PS2Y3 [C2/m], C2/m ordering by MACE-MPA-0 (machine-learned potential) -> enthalpy of formation -1.94 eV/atom
Ta4Fe2NiPtSn4 [I-4] by MACE-MPA-0 (machine-learned potential) -> bulk elastic modulus 195 GPa
VPtSe2Te2, sheet, on the lattice of TaPtSe2Te2 by GGA-PBEsol -> DOS within ~0.2 eV of E_F 0.527 states/eV per atom, spin polarisation in the vicinity of the Fermi level 46.99 %, largest local magnetic moment (spin contribution) 0.819 Bohr magnetons
D022 InPd3, +2.4% shear, axes [100] and [001] by PET-OMat-S (machine-learned potential) -> ΔE vs. the undeformed cell 2.196 meV atom⁻¹, stress in shear 1.770 GPa
Zr3Ir2RhAl3 [P-62m] by WC (remark: doubtful: it includes the strain energy of another functional's geometry) -> enthalpy of formation -0.92 eV/atom
Fe3Mn3Pt2 [R-3m], pressurized to 3 GPa by HSE (remark: not the ground state; doubtful: the run may have ended in a false, metastable or unconverged electronic or spin state) -> net magnetic moment μ 2.21 μB per atom
Bi2ClLaO4 [P4/mmm], (001) biaxial strain, ε = +0.5% by r²SCAN -> (001) out-of-plane strain -0.344 %
BiLu5Se4 [Immm] by GGA-PBEsol -> mean atomic volume 22.9 Å3/atom